According to WC, YLaAgCu (F-43m) (remark: doubtful) has a mean carrier speed at the Fermi energy of 3.413 10⁵ m/s.

According to r²SCAN, Cu2 Ta1 Ti1 (P$\bar{6}$m2, no. 187) (remark: doubtful) has a mean carrier speed at the Fermi energy of 2.587 10⁵ m/s.

At the LDA level, In1 P1 Y2 (R$\bar{3}$m, no. 166) shows a mean carrier speed at the Fermi energy of 4.662 10⁵ m/s.

At the r²SCAN level, Al1 Ga3 (Pm$\bar{3}$m, no. 221) (remark: doubtful) shows a mean carrier speed at the Fermi energy of 12.32 10⁵ m/s.

According to HSE, La1 Ti2 Zn1 (P4/mmm, no. 123) (at the lattice parameters of LaSc$_{2}$Zn) has a mean carrier speed at the Fermi energy of 2.126 10⁵ m/s.

According to GGA-PBEsol, Cd2 Ru1 (P4/mmm, no. 123) (at the lattice parameters of RuIn$_{2}$) (remark: doubtful) has a mean carrier speed at the Fermi energy of 4.178 10⁵ m/s.

At the GGA-PBEsol level, Cd1 In2 Zr1 (P4/mmm, no. 123) (remark: doubtful) shows a mean carrier speed at the Fermi energy of 6.962 10⁵ m/s.

According to GGA-PBEsol, Ag1 Au2 Ga1 (I4/mmm, no. 139) (at the lattice parameters of Pt$_{2}$AgGa) (remark: doubtful) has a mean carrier speed at the Fermi energy of 11.51 10⁵ m/s.

According to PBEsol+D3(BJ), AgGa2Ge (P4/mmm) (remark: doubtful) has a mean carrier speed at the Fermi energy of 11.55 10⁵ m/s.

At the HSE level, Pd3 Zn1 (Pmmm, no. 47) (at the lattice parameters of Rh$_{3}$Zn) shows a mean carrier speed at the Fermi energy of 6.261 10⁵ m/s.

According to r²SCAN, Ge1 Hf1 (Cmcm, no. 63) (remark: doubtful) has a mean carrier speed at the Fermi energy of 4.630 10⁵ m/s.

At the rev-vdW-DF2 level, Ba2 Cu1 Zn1 (P4/mmm, no. 123) (remark: doubtful) shows a mean carrier speed at the Fermi energy of 3.616 10⁵ m/s.

According to HSE, Mg1 Zr3 (Pmm2, no. 25) has a mean carrier speed at the Fermi energy of 2.034 10⁵ m/s.

At the HSE level, Ga2 La1 Mg1 (P4/mmm, no. 123) (remark: doubtful) shows a mean carrier speed at the Fermi energy of 7.613 10⁵ m/s.

At the MS-PBEl level, Mo1 Pt1 (P2$_{1}$/m, no. 11) (remark: doubtful) shows a mean carrier speed at the Fermi energy of 4.237 10⁵ m/s.

At the OFR2 level, PtGa (P63/mmc) (remark: doubtful) shows a mean carrier speed at the Fermi energy of 10.25 10⁵ m/s.

According to rSCAN, Ca1 In1 Zn2 (Fm$\bar{3}$m, no. 225) (remark: doubtful) has a mean carrier speed at the Fermi energy of 10.74 10⁵ m/s.

According to GGA-PBEsol, V1 W3 (P4/mmm, no. 123) has a mean carrier speed at the Fermi energy of 7.136 10⁵ m/s, a G$_{H}$ of 135.7 GPa, an E$_{Hill}$ of 353.4 GPa, an elastic constant C$_{11}$ of 466.4 GPa, an elastic constant C$_{12}$ of 222.4 GPa and an elastic constant C$_{13}$ of 198.2 GPa.

According to r²SCAN, Pt1 Sr2 Zn1 (P4/mmm, no. 123) (remark: doubtful) has a mean carrier speed at the Fermi energy of 5.759 10⁵ m/s.

At the HSE12s level, Cd3 Pt1 (P4/mmm, no. 123) (at the lattice parameters of PtAu$_{3}$) (remark: doubtful) shows a mean carrier speed at the Fermi energy of 11.06 10⁵ m/s.

At the r²SCAN level, Ru1 Zn2 Zr1 (P4/mmm, no. 123) (at the lattice parameters of ZrRuAu$_{2}$) (remark: doubtful) shows a mean carrier speed at the Fermi energy of 4.442 10⁵ m/s.

According to MS-B86bl, L12 PtPd$_{3}$ (Pm$\bar{3}$m, no. 221) ((001)-plane biaxial strain: -1%) (remark: doubtful) has a mean carrier speed at the Fermi energy of 2.624 10⁵ m/s.

According to GGA-PBEsol, Cu3 Ir1 (P$\bar{6}$m2, no. 187) (remark: doubtful) has a mean carrier speed at the Fermi energy of 4.992 10⁵ m/s.

At the r2SCAN-L level, Ca1 Si2 Zn1 (R$\bar{3}$m, no. 166) shows a mean carrier speed at the Fermi energy of 6.765 10⁵ m/s.

According to HSE, NiAs-type ScTe (P63/mmc) (-2% biaxial strain in the (11-20) plane) (remark: doubtful) has a mean carrier speed at the Fermi energy of 4.591 10⁵ m/s.

According to r²SCAN, Cu1 Mg1 Y2 (P4mm, no. 99) (at the lattice parameters of MgY$_{2}$Ag) (remark: doubtful: the cells may be in different spin or electronic states, so their differences needn't come from the stated change) has a mean carrier speed at the Fermi energy of 4.349 10⁵ m/s and a free-carrier plasma energy in the ab plane of 3.720 eV.

According to MS-PBEl, Pd1 V1 (P4/nmm, no. 129) (at the lattice parameters of TaPd) (remark: doubtful) has a mean carrier speed at the Fermi energy of 2.528 10⁵ m/s.

According to LDA, Ca2CuIn (P4/mmm) (on the lattice of Ca2AgIn) (remark: doubtful) has a mean carrier speed at the Fermi energy of 4.685 10⁵ m/s.

At the r²SCAN level, NbPdGe (P-6m2) (remark: doubtful) shows a mean carrier speed at the Fermi energy of 3.264 10⁵ m/s.

At the LDA level, Ta2RhCo (P4/mmm) (remark: doubtful) shows a mean carrier speed at the Fermi energy of 3.872 10⁵ m/s.

At the GGA-PBEsol level, Ag1 Au1 In2 (P4/mmm, no. 123) (pressure: 10 GPa) (remark: doubtful) shows a mean carrier speed at the Fermi energy of 10.37 10⁵ m/s.

According to r2SCAN+SOC, Ba1 Na2 Y1 (P4/mmm, no. 123) (remark: doubtful) has a mean carrier speed at the Fermi energy of 2.293 10⁵ m/s.